{"formula": "cubic titanium(IV) sulfide", "case": "rhodium on the titanium site (Rh_Ti), 1 of 16 replaced", "xc": "r2SCAN", "computed energy separation between the highest filled and lowest empty states [eV]": 0.000}
{"formula": "Rb4IrO4", "sg": "C2/m", "case": "neutral rubidium monovacancy (V_Rb) (4-fold site), 36-atom simulation cell", "xc": "r2SCAN0", "remark": "doubtful: the k-mesh, or the interpolation on it, may be too coarse", "computed energy separation between the highest filled and lowest empty states [eV]": 0.925}
{"formula": "MgVO3", "sg": "Cmcm", "case": "nickel on the vanadium site (Ni_V), 1 of 6 replaced", "xc": "HSE06", "computed energy separation between the highest filled and lowest empty states [eV]": 0.269, "net μ_spin per cell [μB]": 7, "highest spin magnetic moment among all atomic sites [μB]": 1.886}
{"formula": "LiNbO3-type zinc metatitanate", "case": "chromium on the titanium site (Cr_Ti), 1 of 8 replaced", "xc": "r2SCAN+rVV10", "computed energy separation between the highest filled and lowest empty states [eV]": 0.502}
{"formula": "Li2O", "sg": "Fm-3m", "case": "Cr substituting for Li, 1 in 32", "xc": "HSE06", "computed energy separation between the highest filled and lowest empty states [eV]": 2.884, "net μ_spin per cell [μB]": 5, "highest spin magnetic moment among all atomic sites [μB]": 4.089}
{"formula": "24R-carborundum", "case": "cadmium on the silicon site (Cd_Si) (site 1 of 8), with 12.5% cadmium", "xc": "HSE06", "computed energy separation between the highest filled and lowest empty states [eV]": 0.000}
{"formula": "Ca3VN3", "sg": "Cmcm", "case": "tin on the vanadium site (Sn_V), 1 of 4 replaced", "xc": "HISS", "computed energy separation between the highest filled and lowest empty states [eV]": 1.235, "net μ_spin per cell [μB]": 1, "highest spin magnetic moment among all atomic sites [μB]": 0.127}
{"formula": "potassium iodate", "sg": "R3", "case": "nitrogen on the oxygen site (N_O) (site 2 of 4), 1 of 24 replaced", "xc": "HSE06", "computed energy separation between the highest filled and lowest empty states [eV]": 2.326, "net μ_spin per cell [μB]": 1, "highest spin magnetic moment among all atomic sites [μB]": 0.583}
{"formula": "Cs3NaPb4", "sg": "P21/m", "case": "As substituting for Pb (5-fold site), 1 in 16", "xc": "r2SCAN+rVV10", "computed energy separation between the highest filled and lowest empty states [eV]": 0.000}
{"formula": "Ga2Al2BN5", "sg": "Imm2", "case": "silicon on the nitrogen site (Si_N) (site 1 of 5), with 20% silicon", "xc": "HSE06", "computed energy separation between the highest filled and lowest empty states [eV]": 0.000}
{"formula": "wurtzite zinc(II) sulfide", "sg": "P63mc", "case": "platinum on the zinc site (Pt_Zn), 1 of 18 replaced", "xc": "HSE06", "computed energy separation between the highest filled and lowest empty states [eV]": 1.294, "net μ_spin per cell [μB]": 2, "highest spin magnetic moment among all atomic sites [μB]": 0.981}
{"formula": "ordered Ru2Ge1.5Si1.5", "sg": "C2", "case": "neutral silicon monovacancy (V_Si) (8-fold site), 40-atom simulation cell", "xc": "r2SCAN", "remark": "doubtful: the k-points may have missed a band edge, or a crossing of bands", "computed energy separation between the highest filled and lowest empty states [eV]": 0.074}
{"formula": "ordered Ge0.6Si0.4", "sg": "Imm2", "case": "neutral germanium monovacancy (V_Ge) (site 3 of 6), 30-atom simulation cell", "xc": "rev-vdW-DF2", "computed energy separation between the highest filled and lowest empty states [eV]": 0.000}
{"formula": "NaCrSi2O6 pyroxene", "case": "neutral sodium-on-chromium antisite defect (Na_Cr), 40-atom simulation cell", "xc": "DD-r2SCANH", "computed energy separation between the highest filled and lowest empty states [eV]": 2.724, "net μ_spin per cell [μB]": 7, "highest spin magnetic moment among all atomic sites [μB]": 2.529}
{"formula": "In4Ga2PAs5", "sg": "C2", "case": "neutral P-on-In antisite (next to 3 As and 1 P), 36-atom cell", "xc": "HSE06", "computed energy separation between the highest filled and lowest empty states [eV]": 0.000}
{"formula": "ordered Sn0.375Ge0.3125Si0.3125", "sg": "P3m1", "xc": "BEEF-vdW", "computed energy separation between the highest filled and lowest empty states [eV]": 0.000}
{"formula": "stannite Cu2CdSnSe4", "sg": "I-42m", "case": "Fe substituting for Sn, 1 in 4", "xc": "r2SCAN+rVV10", "computed energy separation between the highest filled and lowest empty states [eV]": 0.000}
{"formula": "ordered GaTe0.125Se0.75S0.125", "sg": "P3m1", "case": "neutral selenium monovacancy (V_Se) (site 3 of 6), 48-atom simulation cell", "xc": "rVV10", "computed energy separation between the highest filled and lowest empty states [eV]": 0.087}
{"formula": "Cs2NaMnH6", "sg": "P-3m1", "case": "neutral hydrogen monovacancy (V_H), 30-atom simulation cell", "xc": "N12-SX", "computed energy separation between the highest filled and lowest empty states [eV]": 1.121, "net μ_spin per cell [μB]": 9, "highest spin magnetic moment among all atomic sites [μB]": 4.180}
{"formula": "CsCdN3O6", "sg": "R3", "case": "neutral nitrogen self-interstitial (N_i), 33-atom simulation cell", "xc": "DD-r2SCANH", "computed energy separation between the highest filled and lowest empty states [eV]": 4.192, "net μ_spin per cell [μB]": 1, "highest spin magnetic moment among all atomic sites [μB]": 0.262}
{"formula": "CuAlSSe", "sg": "I212121", "case": "germanium on the aluminum site (Ge_Al), 1 of 8 replaced", "xc": "HSE06", "computed energy separation between the highest filled and lowest empty states [eV]": 0.000}
{"formula": "Sc2InN3", "sg": "P4/mmm", "case": "neutral indium monovacancy (V_In), 48-atom simulation cell", "xc": "LDA", "computed energy separation between the highest filled and lowest empty states [eV]": 0.000}
{"formula": "CuZn2P2O8", "sg": "P-1", "xc": "DD-RSH-CAM", "computed energy separation between the highest filled and lowest empty states [eV]": 7.377, "highest spin magnetic moment among all atomic sites [μB]": 0.893}
{"formula": "Sr6Sn2O", "sg": "P21/c", "case": "neutral oxygen monovacancy (V_O), 36-atom simulation cell", "xc": "PBEsol", "remark": "doubtful: the moment doesn't fit the electron count, so bands are partly filled on this k-mesh", "computed energy separation between the highest filled and lowest empty states [eV]": 0.000}
{"formula": "β-vanadia", "case": "lithium on the vanadium site (Li_V) (4-fold site), 1 of 8 replaced", "xc": "HSE06+D3(BJ)", "computed energy separation between the highest filled and lowest empty states [eV]": 1.006, "net μ_spin per cell [μB]": 4, "highest spin magnetic moment among all atomic sites [μB]": 1.227}
{"formula": "LaCoC2", "sg": "P41", "case": "aluminum on the cobalt site (Al_Co), with 25% aluminum", "xc": "GAM", "computed energy separation between the highest filled and lowest empty states [eV]": 0.000}
{"formula": "TaCoCuAl", "sg": "F-43m", "case": "rhodium on the cobalt site (Rh_Co), 1 of 8 replaced", "xc": "r2SCAN", "computed energy separation between the highest filled and lowest empty states [eV]": 0.028}
{"formula": "orthorhombic magnesium silicon nitride", "case": "molybdenum on the silicon site (Mo_Si), 1 of 8 replaced", "xc": "HSE06", "computed energy separation between the highest filled and lowest empty states [eV]": 2.441, "net μ_spin per cell [μB]": 2, "highest spin magnetic moment among all atomic sites [μB]": 1.579}
{"formula": "BiSb2Te3", "sg": "P-3m1", "case": "Se substituting for Te (next to 3 Sb), 1 in 24", "xc": "HSE06+D3(BJ)", "computed energy separation between the highest filled and lowest empty states [eV]": 0.085}
{"formula": "Ga4BNP4", "sg": "R3m", "xc": "r2SCAN", "computed energy separation between the highest filled and lowest empty states [eV]": 0.088}
{"formula": "RaCoO6At", "sg": "P312", "xc": "optB86b-vdW+U", "computed energy separation between the highest filled and lowest empty states [eV]": 0.967}
{"formula": "LiCl", "sg": "P63/mmc", "case": "neutral H interstitial, 48-atom cell", "xc": "DD-r2SCANH", "computed energy separation between the highest filled and lowest empty states [eV]": 5.603, "net μ_spin per cell [μB]": 1, "highest spin magnetic moment among all atomic sites [μB]": 0.356}